{"compound": "third intermediate in the aqueous cleavage of the Ge-N bond of GeF3-NH2 (a cluster model of the oxidised surface of a nitride of Ge) by F⁻", "system": "3 further explicit waters, etchant at 1 mol/L, associative path; at this point: adduct", "method": "ωB97M-V/SMD//B3LYP-D4", "Wiberg bond order between the central Ge and the leaving N": 0.52, "charge of the central Ge in Knizia's intrinsic atomic orbital scheme [e]": 1.85, "IAO charge on the leaving N [e]": -0.76, "Ge–O Wiberg index for the newly created bond": 0.82}
{"compound": "(101)-oriented alpha-cristobalite SiO₂ with 4.9 Q3 Si-OH surface sites per nm²", "system": "band of the twist of CH2 bonded to two C (mixed with the rock of CH2 bonded to C and N; the lower in wavenumber of 2 such; one mode per cell) at the reacting site after the step O-H* + SiMe3(NC4H8) → O-SiMe2(NC4H8)* + CH4, slab model with a cell area of 1.6 nm²", "method": "rev-vdW-DF2", "remark": "such values missed their lab check in r2SCAN+rVV10; the product may have lower forms", "ω_harm [cm^-1]": 1181}
{"compound": "wurtzite aluminum nitride", "space_group": "P6₃mc", "system": "defect pair of B at the Al position and Zr at the Al position, charge 0, spin 1/2, about C1 symmetry, nucleus: Al with 4 N at 1.85 to 1.90 Å, 3.25 Å from the atom with the most spin", "method": "DD-PBE0 on HSE06 geometries", "²⁷Al quadrupolar coupling constant [MHz]": 2.08, "net spin within the atom's Voronoi cell [electrons]": 0.009}
{"compound": "hydroxylated alpha-phase Al₂O₃ (0001) with 15.3 × 10¹⁴ bridging OH groups per cm²", "system": "Sb atom (in C4H10O2Sb; bonded to 2 O, and to O of the surface) of the adsorbed product of the step O-H* + Sb(OEt)3 → O-Sb(OEt)2* + EtOH, surface coverage 0.73 nm⁻²", "method": "r2SCAN on r2SCAN+rVV10 geometries", "remark": "the product may have lower forms; less sure, as electrons probably drifted into a level that the hole pulls down", "Q_Bader of Sb (final state, incl. core-hole charge) [e]": 2.29, "gain in QTAIM electron population of the adsorbate due to the core hole (exaggerates the charge transfer)": 0.31}
{"compound": "hexagonal lanthana", "system": "C at the La position, net magnetization 1 μB (q = -2), 2 μB (q = -3), metastable geometry for q = -3", "method": "HISS", "remark": "it has rearranged away from the named sites; one charge is never the lowest (negative U); the same atoms are lower as another defect; from an extrapolated curve; such barriers missed their lab check, and real ones can be far lower", "Marcus activation energy for electron capture by the defect in charge state -2 [eV]": 0.12}
{"compound": "zinc blende gallium phosphide", "space_group": "F4̄3m", "system": "Ti at the Ga position, defect charge -1, spin quantum number 1, point symmetry close to -43m (T_d)", "method": "r2SCAN on HSE06 geometries", "N↑ − N↓ summed over all Ga atoms [electrons]": 0.23, "N↑ − N↓ summed over all P atoms [electrons]": 0.25, "N↑ − N↓ summed over all Ti atoms [electrons]": 1.52}
{"compound": "Ge(100)-(2×1), with one H on each dimer atom", "system": "etch step (*Ge)2Ge(OH)2 + H2O(g) + H2O(g) → (*Ge)Ge(OH)3 + *GeH + H2O(g) (H2O breaking the Ge-Ge back bond, with a second H2O as the proton's relay; once the site has reacted with 1 H2O), 1.28 nm² cell", "method": "r2SCAN+rVV10", "remark": "its k-points omit Γ, so the gap may be too wide", "HOMO level of the slab before the etch step (E_vac = 0) [eV]": -4.94, "E_LUMO − E_vac of the slab before reaction [eV]": -3.51, "vacuum-referenced energy of the slab's highest occupied state after reaction and desorption of any volatile product [eV]": -4.90}
{"compound": "decomposition of adsorbed Al(N(CH₃)₂)Cl₂ to adsorbed AlCl₂ and N(CH₃)₂ on aluminum-terminated Ni₂Al₃(101̄1)", "method": "rev-vdW-DF2", "remark": "this method missed its lab check", "transition-state energy relative to the adsorbed reactant [eV]": 1.03, "saddle-point energy with respect to the gaseous reactant [eV]": -1.86}